Computed values

When a (331) slab of CoSi2 (CaF2 type, unreconstructed, vicinal of (111), intact Si-Co-Si terrace layer, lowest-energy edge (PBEsol, midpoint μ), min. CN = 6 at Co, stoichiometric) is calculated with RPBE on rescaled PBEsol geometries (remark: not checked against measurements), the γ_surf is 1.50 J/m2.